Relaxed structures from a DFT study of As on N's site next to interstitial Ga in GaN (P63mc)

They can include metastable forms and reference structures, such as a clean host or a free molecule. Learned potentials proposed many of the starting structures, and made any amorphous part.

A periodic cell (AsGa79N77, charge +3), relaxed in HSE06:
157
Lattice="11.1469 -2.7582 5.178 -1.5924 -8.2745 10.356 6.3697 -5.5163 -10.356" pbc="T T T"
N 7.96 -6.432 -8.377
Ga 6.359 -7.355 -7.772
N 6.362 -7.35 -5.832
N 9.576 -7.369 -5.823
N 12.734 -7.346 -5.777
N 4.785 -4.603 -5.832
Ga 7.967 -6.47 -5.255
Ga 6.384 -9.175 -5.188
Ga 9.545 -9.198 -5.167
Ga 4.778 -6.433 -5.192
Ga 11.138 -6.425 -5.169
N 7.954 -6.5 -3.307
N 6.341 -3.664 -3.283
N 6.361 -9.215 -3.239
N 9.555 -9.205 -3.218
N 12.733 -9.202 -3.21
N 15.914 -9.197 -3.221
N 4.761 -6.424 -3.236
N 11.146 -6.433 -3.197
N 3.163 -3.666 -3.236
Ga 7.987 -4.612 -2.965
Ga 6.336 -7.376 -2.656
Ga 4.766 -10.112 -2.596
Ga 7.958 -10.114 -2.594
Ga 11.145 -10.128 -2.588
Ga 14.329 -10.121 -2.583
Ga 9.548 -7.373 -2.63
Ga 12.769 -7.365 -2.632
Ga 15.923 -7.359 -2.597
Ga 4.774 -4.592 -2.597
N 4.726 -10.167 -0.651
N 6.223 -7.487 -0.69
N 12.819 -7.396 -0.671
N 6.361 -12.872 -0.632
N 7.952 -10.112 -0.635
N 11.17 -10.14 -0.64
N 14.342 -10.121 -0.638
N 3.157 -7.353 -0.647
N 9.59 -7.434 -0.631
N 4.691 -4.586 -0.638
As 7.984 -4.61 -0.64
N 11.248 -4.586 -0.634
N 3.171 -1.83 -0.63
Ga 11.276 -6.507 -0.173
Ga 4.76 -11.981 0.009
Ga 7.951 -11.952 0.002
Ga 11.152 -11.969 -0.004
Ga 14.334 -11.95 -0.003
Ga 6.301 -9.304 -0.01
Ga 9.588 -9.282 0.001
Ga 12.758 -9.232 -0.011
Ga 7.829 -6.872 -0.049
Ga 4.724 -6.428 -0.003
Ga 14.377 -6.429 -0.01
Ga 3.107 -3.668 -0.005
Ga 1.61 -0.898 0.047
Ga 6.104 -3.53 0.129
Ga 9.446 -5.464 1.148
N 9.537 -14.695 1.948
N 11.151 -11.97 1.945
N 14.325 -11.95 1.948
N 3.19 -9.186 1.937
N 6.368 -9.192 1.935
N 12.718 -9.184 1.938
N 1.594 -6.426 1.943
N 4.78 -6.424 1.947
N 11.024 -6.367 1.895
N 3.148 -3.675 1.943
N 4.776 -11.955 1.954
N 7.953 -11.955 1.953
N 9.561 -9.247 1.951
N 8.008 -6.475 1.999
N 9.608 -3.714 2.004
N 6.258 -3.62 2.047
Ga 6.365 -12.869 2.595
Ga 9.551 -12.865 2.581
Ga 12.742 -12.871 2.587
Ga 11.162 -10.154 2.595
Ga 4.765 -10.115 2.576
Ga 7.943 -10.132 2.581
Ga 14.325 -10.112 2.582
Ga 3.173 -7.357 2.583
Ga 6.303 -7.389 2.62
Ga 12.761 -7.373 2.574
Ga 1.572 -4.597 2.6
Ga 4.69 -4.605 2.636
Ga 3.184 -1.841 2.588
Ga 6.333 -1.771 2.644
Ga 9.559 -7.53 2.732
Ga 7.77 -4.497 2.741
Ga 11.301 -4.52 2.735
N 14.317 -15.652 4.543
N 9.573 -12.876 4.527
N 12.737 -12.878 4.532
N 1.641 -10.118 4.533
N 4.79 -10.1 4.518
N 7.968 -10.088 4.522
N 11.142 -10.121 4.538
N 3.191 -7.352 4.534
N 6.366 -7.354 4.542
N 12.682 -7.35 4.504
N 1.594 -4.593 4.543
N 6.381 -12.866 4.556
N 9.549 -7.367 4.604
N 4.763 -4.607 4.568
N 7.937 -4.597 4.6
N 11.157 -4.594 4.61
Ga 4.761 -11.933 5.12
Ga 8.001 -11.928 5.105
Ga 12.739 -14.701 5.185
Ga 11.158 -11.958 5.173
Ga 14.316 -11.952 5.167
Ga 3.215 -9.184 5.175
Ga 6.37 -9.199 5.175
Ga 9.564 -9.223 5.209
Ga 12.72 -9.196 5.173
Ga 7.941 -6.452 5.211
Ga 1.613 -6.425 5.179
Ga 4.769 -6.441 5.195
Ga 11.135 -6.44 5.218
Ga 6.326 -3.664 5.219
Ga 9.545 -3.675 5.207
N 12.751 -14.703 7.125
N 8.016 -11.915 7.051
N 11.167 -11.947 7.126
N 3.2 -9.19 7.127
N 6.366 -9.195 7.125
N 9.574 -9.187 7.138
N 1.6 -6.43 7.128
N 4.779 -6.443 7.136
N 7.955 -6.442 7.142
N 11.14 -6.433 7.141
Ga 9.576 -12.852 7.724
Ga 7.969 -10.082 7.716
Ga 12.757 -12.868 7.758
Ga 1.633 -10.105 7.778
Ga 4.781 -10.115 7.764
Ga 11.161 -10.11 7.767
Ga 3.187 -7.351 7.767
Ga 6.364 -7.359 7.776
Ga 0.022 -7.326 7.777
Ga 9.552 -7.347 7.769
N 4.735 -10.056 9.725
N 11.163 -10.106 9.724
N 8.014 -9.936 9.679
N 6.372 -7.353 9.723
N 3.171 -7.327 9.716
N 9.574 -7.303 9.712
Ga 8.283 -11.634 10.315
Ga 11.253 -11.936 10.361
Ga 6.346 -9.171 10.363
Ga 3.149 -9.141 10.357
Ga 9.629 -9.093 10.354
N 11.196 -11.929 12.314
N 6.364 -9.214 12.314
N 9.555 -9.206 12.301
Ga 7.962 -10.056 12.978

A periodic cell (AsGa79N77, charge +1), relaxed in HSE06:
157
Lattice="11.1469 -2.7582 5.178 -1.5924 -8.2745 10.356 6.3697 -5.5163 -10.356" pbc="T T T"
Ga 6.38 -7.385 -7.773
N 12.681 -7.363 -5.834
N 6.364 -7.341 -5.826
N 9.534 -7.349 -5.8
N 4.734 -4.594 -5.767
Ga 6.377 -9.186 -5.19
Ga 4.774 -6.437 -5.159
Ga 11.117 -6.436 -5.169
Ga 7.932 -6.44 -5.145
N 6.38 -9.195 -3.236
N 9.58 -9.186 -3.235
N 12.745 -9.192 -3.225
N 15.942 -9.166 -3.216
N 4.785 -6.44 -3.214
N 7.94 -6.444 -3.203
N 11.093 -6.427 -3.23
N 14.18 -6.419 -3.234
N 3.176 -3.699 -3.229
N 6.311 -3.644 -3.084
Ga 4.804 -10.117 -2.581
Ga 7.982 -10.087 -2.631
Ga 11.16 -10.119 -2.593
Ga 14.338 -10.118 -2.592
Ga 6.363 -7.367 -2.569
Ga 9.529 -7.352 -2.585
Ga 12.647 -7.361 -2.584
Ga 7.942 -4.597 -2.584
Ga 15.689 -7.354 -2.532
Ga 4.743 -4.622 -2.54
N 8.026 -9.985 -0.688
N 11.138 -4.592 -0.65
N 3.292 -1.966 -0.7
As 6.368 -12.869 -0.56
N 11.166 -10.114 -0.636
N 14.342 -10.108 -0.639
N 4.722 -10.035 -0.625
N 6.379 -7.378 -0.622
N 12.714 -7.357 -0.639
N 3.165 -7.314 -0.643
N 9.566 -7.314 -0.642
N 4.812 -4.655 -0.612
N 7.969 -4.602 -0.632
Ga 8.375 -11.73 -0.068
Ga 1.596 -1.387 -0.071
Ga 11.27 -11.954 0.002
Ga 14.376 -11.944 0.002
Ga 6.372 -9.213 0.008
Ga 12.753 -9.189 0.001
Ga 9.615 -9.117 0.003
Ga 4.793 -6.475 0.013
Ga 7.961 -6.435 0.002
Ga 11.143 -6.418 -0.002
Ga 14.282 -6.434 0.012
Ga 3.236 -3.773 0.013
Ga 6.384 -3.689 -0.001
Ga 4.471 -11.78 0.156
Ga 7.15 -13.327 1.692
N 8.425 -11.851 1.827
N 1.722 -1.381 1.823
N 9.55 -14.709 1.949
N 9.582 -9.171 1.95
N 12.753 -9.186 1.949
N 3.097 -9.088 1.947
N 1.556 -6.41 1.946
N 11.148 -6.442 1.94
N 9.56 -3.67 1.947
N 11.304 -11.947 1.951
N 14.388 -11.944 1.952
N 6.371 -9.247 1.966
N 4.809 -6.492 1.958
N 7.97 -6.44 1.954
N 3.261 -3.814 1.955
N 6.391 -3.69 1.952
N 4.325 -11.698 2.065
Ga 11.136 -4.61 2.544
Ga 9.78 -12.877 2.641
Ga 12.833 -12.878 2.608
Ga 8.009 -10.126 2.587
Ga 11.17 -10.111 2.581
Ga 14.337 -10.109 2.588
Ga 4.666 -9.922 2.645
Ga 6.403 -7.387 2.59
Ga 9.561 -7.351 2.588
Ga 12.73 -7.355 2.59
Ga 3.154 -7.287 2.582
Ga 4.844 -4.67 2.597
Ga 1.585 -4.582 2.569
Ga 7.98 -4.601 2.592
Ga 3.296 -2.028 2.638
Ga 6.393 -1.857 2.575
Ga 5.7 -12.501 3.067
N 1.598 -10.119 4.524
N 7.937 -10.138 4.533
N 11.133 -10.116 4.536
N 6.377 -7.367 4.538
N 9.516 -7.401 4.533
N 12.732 -7.351 4.544
N 3.194 -7.332 4.525
N 11.053 -4.708 4.488
N 1.602 -4.563 4.518
N 4.79 -4.602 4.542
N 7.961 -4.596 4.545
N 14.227 -15.618 4.551
N 9.54 -12.871 4.562
N 12.724 -12.864 4.559
N 4.752 -10.08 4.588
N 6.216 -12.797 4.847
Ga 1.616 -6.397 5.117
Ga 12.64 -14.706 5.176
Ga 7.938 -11.949 5.207
Ga 11.135 -11.939 5.199
Ga 14.282 -11.88 5.182
Ga 3.154 -9.155 5.179
Ga 6.367 -9.192 5.196
Ga 9.531 -9.223 5.174
Ga 12.716 -9.185 5.174
Ga 11.091 -6.517 5.177
Ga 4.796 -6.436 5.169
Ga 7.958 -6.437 5.172
Ga 3.2 -3.682 5.182
Ga 6.37 -3.68 5.179
Ga 9.549 -3.668 5.181
Ga 4.617 -11.861 5.389
N 7.943 -11.951 7.147
N 11.115 -11.938 7.14
N 3.185 -9.186 7.119
N 6.365 -9.193 7.141
N 9.531 -9.204 7.126
N 11.117 -6.461 7.12
N 1.646 -6.406 7.059
N 4.81 -6.43 7.111
N 7.969 -6.429 7.119
Ga 0.032 -7.366 7.459
Ga 1.615 -10.137 7.723
Ga 3.224 -7.349 7.715
Ga 9.529 -12.869 7.763
Ga 12.708 -12.858 7.753
Ga 4.773 -10.072 7.821
Ga 7.948 -10.119 7.772
Ga 11.128 -10.102 7.762
Ga 6.391 -7.352 7.762
Ga 9.542 -7.367 7.757
N 3.357 -7.38 9.65
N 7.964 -10.118 9.714
N 11.153 -10.102 9.723
N 6.448 -7.364 9.708
N 9.577 -7.345 9.701
N 4.805 -10.111 9.757
Ga 11.144 -11.971 10.292
Ga 7.959 -11.95 10.35
Ga 3.208 -9.203 10.339
Ga 9.537 -9.177 10.313
Ga 6.395 -9.189 10.369
N 11.157 -12.002 12.237
N 6.388 -9.194 12.319
N 9.543 -9.182 12.262
Ga 7.974 -10.115 12.953

A periodic cell (AsGa79N77, charge +3), relaxed in DD-r2SCAN (18.4% exact exchange):
157
Lattice="11.0986 -2.7462 5.1569 -1.5855 -8.2385 10.3138 6.342 -5.4924 -10.3138" pbc="T T T"
N 7.926 -6.404 -8.343
Ga 6.333 -7.323 -7.739
N 6.335 -7.318 -5.807
N 9.535 -7.337 -5.799
N 12.68 -7.314 -5.753
N 4.765 -4.583 -5.809
Ga 6.357 -9.135 -5.166
Ga 4.758 -6.405 -5.17
Ga 7.934 -6.442 -5.233
Ga 9.505 -9.158 -5.146
Ga 11.091 -6.398 -5.148
N 7.92 -6.472 -3.293
N 6.314 -3.647 -3.27
N 6.334 -9.175 -3.226
N 9.515 -9.165 -3.204
N 12.679 -9.163 -3.197
N 15.846 -9.157 -3.207
N 4.74 -6.396 -3.223
N 11.099 -6.405 -3.184
N 3.149 -3.649 -3.223
Ga 7.953 -4.592 -2.95
Ga 4.746 -10.069 -2.585
Ga 7.925 -10.07 -2.583
Ga 11.098 -10.084 -2.577
Ga 14.268 -10.077 -2.571
Ga 6.309 -7.344 -2.645
Ga 9.507 -7.341 -2.618
Ga 12.715 -7.333 -2.621
Ga 15.855 -7.327 -2.585
Ga 4.753 -4.572 -2.587
N 6.198 -7.453 -0.687
N 12.765 -7.365 -0.668
N 6.334 -12.816 -0.63
N 4.707 -10.123 -0.648
N 7.918 -10.068 -0.632
N 11.123 -10.096 -0.638
N 14.281 -10.077 -0.635
N 9.55 -7.4 -0.627
N 3.143 -7.321 -0.645
N 4.67 -4.566 -0.636
As 7.947 -4.588 -0.637
N 11.198 -4.567 -0.63
N 3.158 -1.822 -0.628
Ga 11.231 -6.48 -0.171
Ga 4.74 -11.929 0.009
Ga 7.918 -11.9 0.002
Ga 11.105 -11.917 -0.004
Ga 14.273 -11.898 -0.002
Ga 6.274 -9.263 -0.01
Ga 9.547 -9.242 0.002
Ga 12.704 -9.192 -0.011
Ga 7.795 -6.839 -0.049
Ga 4.704 -6.4 -0.003
Ga 14.316 -6.401 -0.009
Ga 3.093 -3.652 -0.005
Ga 1.604 -0.894 0.048
Ga 6.078 -3.515 0.128
Ga 9.408 -5.442 1.138
N 9.496 -14.631 1.94
N 4.756 -11.903 1.946
N 7.919 -11.903 1.945
N 11.104 -11.918 1.937
N 14.264 -11.898 1.94
N 6.342 -9.151 1.927
N 9.52 -9.207 1.943
N 3.177 -9.145 1.929
N 12.663 -9.143 1.931
N 1.589 -6.398 1.935
N 4.761 -6.396 1.939
N 10.979 -6.34 1.887
N 3.135 -3.659 1.935
N 7.976 -6.446 1.991
N 9.567 -3.7 1.996
N 6.234 -3.605 2.038
Ga 6.339 -12.813 2.585
Ga 9.511 -12.809 2.571
Ga 12.688 -12.816 2.576
Ga 4.745 -10.071 2.565
Ga 7.909 -10.088 2.571
Ga 11.115 -10.11 2.585
Ga 14.263 -10.068 2.572
Ga 6.279 -7.356 2.608
Ga 3.161 -7.325 2.573
Ga 12.703 -7.339 2.562
Ga 1.567 -4.577 2.59
Ga 4.671 -4.585 2.625
Ga 3.171 -1.833 2.578
Ga 6.307 -1.764 2.633
Ga 9.52 -7.497 2.722
Ga 7.74 -4.479 2.73
Ga 11.253 -4.501 2.725
N 14.255 -15.585 4.524
N 6.355 -12.81 4.537
N 9.533 -12.821 4.509
N 12.683 -12.823 4.513
N 1.635 -10.074 4.514
N 4.771 -10.056 4.499
N 11.094 -10.077 4.519
N 7.934 -10.044 4.504
N 3.178 -7.32 4.515
N 6.339 -7.321 4.523
N 12.627 -7.318 4.485
N 1.588 -4.573 4.525
N 4.743 -4.587 4.549
N 9.508 -7.335 4.586
N 7.904 -4.578 4.582
N 11.109 -4.575 4.591
Ga 4.742 -11.881 5.1
Ga 7.967 -11.876 5.085
Ga 14.254 -11.9 5.146
Ga 12.685 -14.638 5.164
Ga 11.111 -11.906 5.152
Ga 6.343 -9.158 5.154
Ga 9.523 -9.183 5.189
Ga 12.666 -9.156 5.152
Ga 3.202 -9.144 5.154
Ga 1.607 -6.397 5.158
Ga 4.749 -6.413 5.174
Ga 7.907 -6.424 5.192
Ga 11.088 -6.412 5.198
Ga 9.504 -3.66 5.188
Ga 6.3 -3.649 5.198
N 7.982 -11.864 7.022
N 12.697 -14.639 7.096
N 11.12 -11.895 7.098
N 6.339 -9.155 7.096
N 3.186 -9.149 7.097
N 9.533 -9.147 7.11
N 1.594 -6.402 7.099
N 4.76 -6.416 7.106
N 7.921 -6.414 7.113
N 11.092 -6.405 7.113
Ga 9.535 -12.796 7.693
Ga 12.703 -12.812 7.726
Ga 1.626 -10.061 7.747
Ga 4.76 -10.071 7.733
Ga 11.114 -10.066 7.735
Ga 7.936 -10.038 7.686
Ga 0.022 -7.294 7.746
Ga 3.174 -7.319 7.735
Ga 6.337 -7.327 7.745
Ga 9.512 -7.315 7.739
N 7.979 -9.893 9.64
N 11.116 -10.063 9.684
N 4.714 -10.012 9.685
N 3.157 -7.295 9.676
N 6.345 -7.321 9.683
N 9.533 -7.272 9.673
Ga 11.205 -11.884 10.32
Ga 8.244 -11.585 10.274
Ga 3.136 -9.101 10.315
Ga 6.319 -9.13 10.321
Ga 9.588 -9.054 10.312
N 11.147 -11.877 12.263
N 6.337 -9.175 12.263
N 9.514 -9.167 12.251
Ga 7.928 -10.015 12.925

A periodic cell (AsGa79N77, charge +1), relaxed in DD-r2SCAN (18.4% exact exchange):
157
Lattice="11.0986 -2.7462 5.1569 -1.5855 -8.2385 10.3138 6.342 -5.4924 -10.3138" pbc="T T T"
Ga 6.35 -7.353 -7.743
N 6.334 -7.308 -5.803
N 9.489 -7.316 -5.777
N 12.623 -7.331 -5.811
N 4.71 -4.573 -5.744
Ga 6.347 -9.145 -5.169
Ga 4.751 -6.408 -5.138
Ga 7.895 -6.41 -5.124
Ga 11.066 -6.408 -5.148
N 6.35 -9.155 -3.224
N 12.688 -9.152 -3.213
N 9.536 -9.145 -3.223
N 15.871 -9.126 -3.204
N 4.761 -6.412 -3.202
N 7.902 -6.415 -3.19
N 11.042 -6.398 -3.217
N 14.115 -6.39 -3.221
N 3.159 -3.682 -3.216
N 6.281 -3.627 -3.072
Ga 4.781 -10.072 -2.57
Ga 11.11 -10.074 -2.583
Ga 14.273 -10.074 -2.582
Ga 7.945 -10.042 -2.621
Ga 6.332 -7.335 -2.559
Ga 9.485 -7.319 -2.575
Ga 12.589 -7.329 -2.573
Ga 7.904 -4.577 -2.574
Ga 15.618 -7.322 -2.522
Ga 4.72 -4.601 -2.53
N 7.989 -9.941 -0.686
N 3.276 -1.956 -0.697
As 6.337 -12.812 -0.554
N 11.115 -10.07 -0.634
N 14.277 -10.063 -0.637
N 4.698 -9.99 -0.623
N 3.148 -7.281 -0.641
N 6.348 -7.345 -0.621
N 9.521 -7.282 -0.64
N 12.656 -7.324 -0.637
N 4.788 -4.634 -0.609
N 7.932 -4.582 -0.63
N 11.088 -4.571 -0.648
Ga 8.335 -11.679 -0.069
Ga 1.586 -1.378 -0.071
Ga 11.218 -11.902 0.002
Ga 14.311 -11.891 0.002
Ga 6.342 -9.172 0.007
Ga 9.571 -9.077 0.003
Ga 12.695 -9.149 0.001
Ga 4.769 -6.447 0.013
Ga 7.923 -6.406 0.001
Ga 11.092 -6.389 -0.002
Ga 14.216 -6.405 0.012
Ga 3.219 -3.756 0.013
Ga 6.354 -3.673 -0.002
Ga 4.449 -11.729 0.155
Ga 7.114 -13.266 1.688
N 8.389 -11.798 1.817
N 1.712 -1.374 1.815
N 9.506 -14.645 1.94
N 11.253 -11.894 1.942
N 14.323 -11.891 1.943
N 9.539 -9.129 1.941
N 12.695 -9.146 1.941
N 3.08 -9.048 1.939
N 4.785 -6.464 1.95
N 1.546 -6.382 1.937
N 7.932 -6.412 1.945
N 11.097 -6.413 1.932
N 3.244 -3.797 1.946
N 6.36 -3.674 1.943
N 9.516 -3.654 1.939
N 6.341 -9.208 1.957
N 4.304 -11.647 2.057
Ga 11.085 -4.589 2.534
Ga 9.736 -12.821 2.629
Ga 12.775 -12.821 2.597
Ga 7.973 -10.081 2.575
Ga 11.119 -10.066 2.57
Ga 14.272 -10.064 2.577
Ga 4.643 -9.878 2.634
Ga 6.373 -7.355 2.579
Ga 3.137 -7.254 2.572
Ga 9.517 -7.318 2.578
Ga 12.672 -7.323 2.579
Ga 1.575 -4.562 2.558
Ga 4.82 -4.649 2.586
Ga 7.942 -4.581 2.581
Ga 3.279 -2.018 2.627
Ga 6.362 -1.848 2.564
Ga 5.673 -12.445 3.055
N 14.161 -15.55 4.532
N 9.496 -12.815 4.542
N 12.666 -12.808 4.54
N 1.588 -10.074 4.505
N 7.9 -10.095 4.513
N 11.082 -10.071 4.517
N 9.472 -7.368 4.514
N 3.177 -7.299 4.507
N 6.346 -7.335 4.518
N 12.674 -7.318 4.525
N 11.002 -4.686 4.469
N 4.766 -4.582 4.522
N 7.924 -4.576 4.526
N 1.592 -4.542 4.499
N 4.729 -10.035 4.569
N 6.184 -12.74 4.827
Ga 1.606 -6.369 5.096
Ga 4.773 -6.407 5.147
Ga 12.581 -14.642 5.155
Ga 7.9 -11.898 5.186
Ga 11.083 -11.886 5.177
Ga 14.217 -11.827 5.161
Ga 6.337 -9.152 5.174
Ga 9.486 -9.182 5.153
Ga 3.137 -9.114 5.157
Ga 12.658 -9.144 5.153
Ga 11.04 -6.488 5.156
Ga 7.92 -6.408 5.15
Ga 3.183 -3.665 5.16
Ga 6.339 -3.663 5.157
Ga 9.504 -3.652 5.159
Ga 4.593 -11.808 5.367
N 1.636 -6.377 7.031
N 7.905 -11.899 7.118
N 11.063 -11.885 7.11
N 6.335 -9.152 7.111
N 9.487 -9.163 7.096
N 3.169 -9.145 7.09
N 4.787 -6.402 7.081
N 7.932 -6.4 7.089
N 11.066 -6.433 7.09
Ga 0.028 -7.333 7.434
Ga 9.484 -12.813 7.731
Ga 12.649 -12.802 7.722
Ga 1.606 -10.092 7.692
Ga 7.911 -10.075 7.74
Ga 11.077 -10.058 7.73
Ga 3.208 -7.317 7.684
Ga 6.361 -7.32 7.73
Ga 9.497 -7.335 7.725
Ga 4.75 -10.028 7.789
N 3.34 -7.348 9.61
N 4.782 -10.067 9.717
N 7.927 -10.074 9.674
N 11.102 -10.057 9.682
N 6.418 -7.331 9.668
N 9.532 -7.313 9.661
Ga 7.922 -11.897 10.308
Ga 11.093 -11.917 10.251
Ga 3.193 -9.163 10.296
Ga 6.365 -9.148 10.327
Ga 9.493 -9.136 10.272
N 11.106 -11.949 12.188
N 9.498 -9.142 12.212
N 6.357 -9.153 12.268
Ga 7.936 -10.07 12.9
